Calculated properties

At the DFT-PBEsol level, the (10-11) surface of Sr4In2Ga in R-3m (14.3 Å film) shows a theoretical band gap Eg of 0.00 eV.